First-principles data

| compound | space group | case | theory | remark | result |
|---|---|---|---|---|---|
| the reaction Me-amd* → CH3NC(CH3)NCH2* + H* on Ru(0001) | - | Me-amd: N,N'-dimethylacetamidinate | harmonic transition-state theory on RPBE//rev-vdW-DF2 | - | log10 of the forward rate constant in s⁻¹ at 200 °C 9.3; log10 of the forward rate constant in s⁻¹ at 300 °C 10.0; log10 of the forward rate constant in s⁻¹ at 400 °C 10.5; log10(k<sub>rev</sub>/s⁻¹) at 300 °C, per site at unit coverages 6.1 |
| amorphous Ni<sub>50</sub>Zr<sub>50</sub> with one added Ni atom | - | inserted into the largest voids, then relaxed, average over sites | DFT-r2SCAN | not checked against measurements; a learned potential made the glass | solution energy relative to bulk Ni -0.40 eV |
| amorphous SiO<sub>2</sub> surface bearing 4.1 OH groups per nm² | - | reaction O-H* + HfCpCl3 → O-HfCl3* + CpH (HfCpCl3 = trichloro(cyclopentadienyl)hafnium), 1.45 nm² slab cell, gas phase at 10 Pa | transition-state theory on r2SCAN+rVV10 | this method missed its lab check on sticking probabilities; one patch of a glass that a learned potential made; the adsorbed and transition states count from slightly different forms of the surface; the reference surface relaxed to a lower form; the slab has a lower form; with estimated vibrations | log10 of the forward prefactor in s⁻¹ at 250 °C, with the adsorbed state as the initial state 12.6; log10[k(250 °C)/s⁻¹] for the adsorbed precursor state reacting 2.8 |
| bare W(110) | - | MoCl5 adsorbed on a full inhibitor layer of 1,3-dimethylimidazol-2-ylidene (bound by IMe → C5H7N2* + ½ H2; 3.4 per nm²), 1.48 nm² cell | transition-state theory on r2SCAN+rVV10 | not checked against measurements; with estimated vibrations | Arrhenius activation energy for molecular desorption (400 °C) 3.36 eV; log10 of the prefactor of molecular desorption in s⁻¹ at 400 °C 18.7; log10 of the rate coefficient for molecular desorption in s⁻¹ at 250 °C -13.7; log10 of the rate coefficient for molecular desorption in s⁻¹ at 400 °C -6.5; log10 of the rate coefficient for molecular desorption in s⁻¹ at 550 °C -1.9 |
| TS for gas-phase activation of H<sub>2</sub> by Ru(C<sub>6</sub>H<sub>6</sub>) via oxidative addition to form RuH<sub>2</sub>(C<sub>6</sub>H<sub>6</sub>) | - | step 2 of 2 on the triplet surface | ωB97X-D3(BJ) | - | bond length d_H–H of the cleaving bond 1.75 Å; breaking H–H bond order from Mayer analysis 0.08; separation of the ruthenium and hydrogen atoms between which the reaction forms a bond 1.61 Å |
| unsupported 8-cation-layer (011) slab cleaved from ferroelectric o-ZrO<sub>2</sub> (Pca21) | - | polar axis [001], adsorbates: F⁻ (positive face) and H⁺ (negative face), 1 each per 38 Å² | HSE06 on r2SCAN+rVV10 geometries | not checked against measurements; sensitive to the arrangement of H; the k-mesh can miss a band edge | depth of the bulk conduction band minimum below the vacuum level of the positive polar face 3.83 eV; electron affinity from the bulk CBM at the negative polar surface 1.26 eV |
| Si dangling bond back-bonded to two Si and one O near the interface of the HfO<sub>2</sub>/SiO<sub>2</sub>/Si(001) stack | - | 0.5 Å into the Si from interface 4, the lower (001) face of Si against SiO2, total charge 0, reaction: Si• + H2 → Si-H + H | HSE06 + transition-state theory with a kT/h prefactor | one path at one site in one model; the released atom ends up bonded, not free; this method missed its lab check | lg(k<sub>f</sub>/s⁻¹), ZPE-corrected, at 125 °C 1.9; lg(k<sub>f</sub>/s⁻¹), ZPE-corrected, at 400 °C 6.6 |
| 3C-SiC | F-43m, No. 216 | substitutional Br impurity at the C site (Br<sub>C</sub>), net charge +3 per defect, number density 1 x 10^20/cm^3, scattering by free charge carriers excluded | r2SCAN + T-matrix and Boltzmann transport | this method missed its lab check on dopants that give free carriers; the defect's scattering is probably a little low; may not be converged in the phonon mesh | relative reduction in κ<sub>ph</sub> (300 K) 60 %; defect contribution to the thermal resistivity at 300 K 2.9 m K/kW |
| alpha-Sb<sub>2</sub>Te<sub>3</sub> | - | substitutional I impurity at the Te site (I<sub>Te</sub>), substitutional on Wyckoff site 6c, surrounded by 3 antimony atoms at a mean 3.00 Å, atoms taken from and returned to the pure elements | rev-vdW-DF2 with HSE06 band edges | an unsure finite-size correction; not checked against measurements | defect formation energy E^f for a mid-gap Fermi level 0.10 eV; most stable charge state with the Fermi level at midgap 1 e |
| gas-phase reaction AlEt → Al + Et | - | - | a collision-limit estimate on CCSD(T)//PBE0-D3(BJ) | not checked against measurements | log₁₀ of the upper-bound high-pressure-limit rate coefficient in s⁻¹ at 200 °C -12.8; log₁₀ of the upper-bound high-pressure-limit rate coefficient in s⁻¹ at 300 °C -7.6; log₁₀ of the upper-bound high-pressure-limit rate coefficient in s⁻¹ at 400 °C -4.0 |
| amorphous SiN:H network in which H makes up 20% of the atoms (Si<sub>44</sub>N<sub>62</sub>H<sub>26</sub> cell) | - | one H2O molecule, static, min.-energy site, 1 cell, d(center–nearest atom) = 2.04 Å in pristine glass, min. contact d(O···H) = 1.95 Å | r2SCAN+rVV10 | the glass is a bond-switching model; for the intact gas, which may also react with the glass | 7th highest guest harmonic frequency in the frozen-host approximation 180 cm⁻¹; 8th highest guest harmonic frequency in the frozen-host approximation 150 cm⁻¹; 9th highest guest harmonic frequency in the frozen-host approximation 80 cm⁻¹ |
| TiN(001)/a-HfO<sub>2</sub>/TiN(001) MIM structure with 5.2 added oxygen atoms per nm² | - | interstitial O (1.8 Å into the amorphous HfO2 from the electrode's outer plane; nearest its centre are O at 0.0 Å, Ti at 1.8 Å and Hf at 2.2 Å) in a stack | PBEsol on r2SCAN geometries | atoms' shifts narrowly missed their lab check; one small model of the interface; the stack has a lower, rebuilt form; includes a wider rearrangement of the stack; atoms move off their sites | defect-induced ΔE<sub>B</sub>(O 1s) (initial state, one atom 3.5 Å from the defect center, lower of 2 distinct values there) -0.16 eV; change in O 1s binding energy on introducing the defect (initial-state model, single atom, higher in value of 2 kinds of site 3.5 Å from the defect centre) -0.02 eV; initial-state Ti 2p binding energy shift due to the defect, for a single atom 3.5 Å from the defect centre -0.22 eV |
| wurtzite GaN | P63mc | Na on Ga's site | DFT-HSE06 | - | highest stable charge q 1 e; lowest stable defect charge state -2 e |
| porous organosilicate glass (SiCOH) with a CH3:Si ratio of 2:3 (Si<sub>27</sub>C<sub>18</sub>O<sub>45</sub>H<sub>54</sub> model) | - | reaction Si-O + NH3 → Si-NH2 + H-O of one molecule with one Si-O bond, arithmetic mean across 3 typical bonds | rev-vdW-DF2 on r2SCAN+rVV10 geometries | the same calculation in r2SCAN+rVV10 missed its lab check on reaction energies; the glass is a bond-switching model | overall reaction energy from the free gas molecule and guest-free glass to the product (negative if downhill) 0.54 eV |
| SiMe2(NMe2)2 adsorbed on amorphous Si2N2O with 1.7 NH2, 3.4 OH and 3.4 NH per nm² | - | 0.85 intact molecules per nm² | rev-vdW-DF2//r2SCAN+rVV10 | not checked against measurements; one small patch, and a learned potential made the glass; the surface is metastable, as it has a lower form | adsorption energy (negative if bound) -0.77 eV |
| Al monomer at an A step, the kind with square microfacets, on Al(111) | - | - | transition-state theory on r2SCAN+rVV10 | this method missed its lab check on barriers | hop frequency per pathway for crossing the descending step at 25 °C 210000 s⁻¹; hop frequency per pathway for crossing the descending step at 100 °C 6.3e+06 s⁻¹; hop frequency per pathway for crossing the descending step at 250 °C 3e+08 s⁻¹; hop frequency per pathway for crossing the descending step at 400 °C 2.5e+09 s⁻¹ |
| a-InGaZnO<sub>4</sub> (low density, 4.75 g/cc) | - | Ga atom (neighbours O at 1.80, 1.89 and 1.99 Å; H at 1.59 Å; nearest metal Zn at 3.20 Å; 1.59 Å from the defect) at an O vacancy holding one H (charge -1; as H on metal; the missing O was bonded to 2 In, 1 Ga and 1 Zn; nearest metals Ga at 1.7 Å, Zn at 2.6 Å, In at 2.6 Å, In at 3.0 Å and Zn at 3.4 Å) | r2SCAN ΔSCF | not checked against measurements; a learned potential made the glass; it may ionize in a larger cell; metals trap two of the electrons, and in HSE06 such forms are almost never as stable as charge +1; includes a lasting rearrangement of the glass; without the cell's charged background, about 0.2 eV higher per unit of positive charge | gallium 2p core-level binding energy minus its mean value in the film without defects -0.26 eV |
| CH<sub>3</sub>C(a) → CH<sub>2</sub>C(a) + H(a) on TiN(100)-N/Ti | - | - | harmonic transition-state theory on r2SCAN+rVV10//rev-vdW-DF2 | the same calculation in rev-vdW-DF2 missed its lab check on barriers; the saddle has no imaginary mode on a rigid slab | log10 of the forward rate constant in s⁻¹ at 200 °C 3.1; log10 of the forward rate constant in s⁻¹ at 300 °C 4.7; log10 of the forward rate constant in s⁻¹ at 400 °C 5.8; log10(k<sub>rev</sub>/s⁻¹) at 300 °C, per site at unit coverages 8.2 |
| (001)-oriented SrTiO<sub>3</sub>/BaTiO<sub>3</sub> perovskite superlattice | - | 3 and 1 cation planes in turn, stress-free, space group Pc, pseudocubic axes a ≤ b | DFT (LDA) | the same calculation in r2SCAN+rVV10 missed its lab check; the cell is polar, so this may be a frozen ferroelectric's response; its symmetry isn't settled; omits the quantum motion that keeps real SrTiO3 non-polar | soft-mode frequency (E ∥ a) 68 cm⁻¹; frequency of the b-polarised soft phonon 68 cm⁻¹; ω<sub>soft</sub> (E ∥ c) 28 cm⁻¹; a-axis soft-mode contribution normalized to the a-axis ionic dielectric constant 0.14; b-axis soft-mode contribution normalized to the b-axis ionic dielectric constant 0.14; soft-mode fraction of the ionic dielectric tensor component ε<sub>ion</sub>,cc 0.22 |
| Rh3Te8 | R-3 | r2SCAN structure | LAK | without dispersion, so weakly bound layers or chains may lie too far apart | average Fermi velocity 4.42 ×10⁵ m/s |
| Ga dangling-bond centre with two As and one O neighbours near the interface of Al<sub>2</sub>O<sub>3</sub> and cation-terminated In<sub>0.5</sub>Ga<sub>0.5</sub>As(001) | - | 0.5 Å into the In0.5Ga0.5As from interface 2, the lower cation-terminated (001) face of In0.5Ga0.5As against Al2O3, total charge 0, reaction: among the atoms of Ga• + HF, a step that breaks In-As, In-F, Al-O and O-H and forms Ga-F, In-H and Al-F | HISS | one path at one site in one model; a more direct path may be much lower; the products have a lower arrangement; not checked against measurements | reverse barrier 0.36 eV |
| Cl-terminated Si<sub>0.5</sub>Ge<sub>0.5</sub>(100)-(2×1) surface with one Cl per dimer atom | - | etch step (*Ge)GeCl3 → *GeCl + GeCl2(g) (GeCl2 leaving; once the site has reacted with 2 Cl2), Ge centre initially coordinated by Cl at 2.17, 2.17 and 2.18 Å and by Ge at 2.57 Å, 1.22 nm² supercell | r2SCAN+rVV10 | includes the strain of a crowded layer; one random arrangement of the alloy | Ge-Cl separation at the saddle point (bond formed in the reaction) 3.35 Å; germanium-chlorine distance in the transition-state geometry, for the bond that breaks 2.27 Å; Ge-Ge interatomic distance at the saddle point, a bond the reaction breaks 3.21 Å; lower bound on the magnitude of the transition-state imaginary frequency 59 cm⁻¹ |
| gaseous SiMe3(NCO) | - | name: (isocyanato)trimethylsilane | ωB97X-D3(BJ) | - | zero-point vibrational energy (ZPVE) 3.413 eV |
| HfCl<sub>4</sub> on Mo(110) precovered with 0.5 ML O in threefold hollow sites, (2×1) cell | - | 0.89 intact molecules per nm² | r2SCAN+rVV10 | at best metastable, as a reacted form is lower in r2SCAN+rVV10 | net Bader charge of the adsorbate 0.05 e; work function change upon adsorption 0.49 eV |
| the reaction CH3C(N)NCO* → CH3CN* + NCO* on Cu(111) | - | - | optB88-vdW//rev-vdW-DF2 | the same calculation in rev-vdW-DF2 missed its lab check | intrinsic activation energy of the surface step, from the adsorbed reactant 0.53 eV |
| a-InGaZnO (In:Ga:Zn = 4:2:3) | - | Zn atom (bonded to 4 O; 3.12 Å from the defect) at an O vacancy (charge 0; the missing O was bonded to 1 In, 1 Ga and 1 Zn; nearest metals Ga at 1.6 Å, Zn at 1.7 Å, In at 2.3 Å, In at 3.0 Å and Zn at 3.1 Å) | LAK on r2SCAN geometries | such values missed their lab check; a learned potential made the glass; the sign means little, as η is near 1 | zinc-67 quadrupolar coupling C_Q 25.6 MHz |
| V<sub>2</sub>Al<sub>5</sub>Ge<sub>5</sub> | Cmcm, No. 63 | crystal structure from r2SCAN, cell edges a, c, b in order of increasing length | LAK | - | ballistic conductance per unit area across the (111) plane 0.234 ×10¹⁵ S/m² |
| ligand-exchange pathway from SiH<sub>2</sub>Cl<sub>2</sub> + Al(CH<sub>3</sub>)<sub>3</sub> to SiHCl<sub>2</sub>CH<sub>3</sub> + AlH(CH<sub>3</sub>)<sub>2</sub> in the gas phase | - | - | transition-state theory with Eckart tunneling on r2SCAN-D4//ωB97X-D3(BJ) | not checked against measurements | log10 of the high-pressure-limit rate constant (cm³ molecule⁻¹ s⁻¹) at 100 °C -22.9; log10 of the high-pressure-limit rate constant (cm³ molecule⁻¹ s⁻¹) at 200 °C -21.3; log10 of the high-pressure-limit rate constant (cm³ molecule⁻¹ s⁻¹) at 300 °C -20.2; log10 of the high-pressure-limit rate constant (cm³ molecule⁻¹ s⁻¹) at 400 °C -19.4 |
| a-InGaZnO (In:Ga:Zn = 1:1:2) | - | O atom (bonded to 2 In and 2 Zn at 1.93 to 2.24 Å), defect-free, melt-quenched sample 5 | r2SCAN with semicore states | such values missed their lab check; a learned potential made the glass | ¹⁷O quadrupole coupling constant (C_Q) 2.27 MHz |
| non-crystalline Si<sub>3</sub>N<sub>4</sub> with 4.3 surface NH<sub>2</sub> and 4.3 surface NH per square nanometer | - | reaction N-H* + PH3 → N-PH2* + H2, 1.16 nm² of surface per supercell | ωB97M-V//r2SCAN+rVV10 with a CCSD(T) cluster correction | r2SCAN+rVV10 missed its lab check on barriers; its edge-sharing tetrahedra may be unusually reactive; one patch of a glass that a learned potential made; the slab has a lower form | transition-state energy referenced to the reactants at infinite separation 2.20 eV |
| clean Si(001)-2×1 with one As atom at the nearest top-layer site of the same type, not bonded to the site | - | reaction Si2H6(g) → Si2H5* + H* (dissociative adsorption) at the two atoms of one dimer (bare Si and bare Si), slab model with a 2.36 nm² lateral cell | transition-state theory on rev-vdW-DF2//r2SCAN+rVV10 | r2SCAN+rVV10 missed its lab check on barriers | log10 of the rate constant in s⁻¹ from the adsorbed state at 800 °C 10.4; log10 of the rate constant in s⁻¹ from the adsorbed state at 1000 °C 10.6 |
| RuAl | Pm-3m | step along [010] on the Al-ended (100) surface, unreconstructed, one layer high, from the vicinal (401) surface with terraces 11.9 Å wide, lowest-energy edge termination in PBEsol at midway chemical potentials, whose least coordinated atom is Al with 6 neighbours, with 0.5 more Al atoms per period than the crystal and its terraces would have | DFT-PBEsol | the same calculation in r2SCAN+rVV10 missed its lab check | formation energy per step period at the center of the chemical potential range bounded by the pure elements 957 meV; step formation energy β per unit length (chemical potentials halfway between the elemental limits) 321.5 meV/Å; step energy per repeat unit under Ru-rich conditions (Δμ_Ru = 0 relative to elemental Ru) 1264 meV; step energy per repeat unit under Al-rich conditions (Δμ_Al = 0 relative to elemental Al) 650 meV |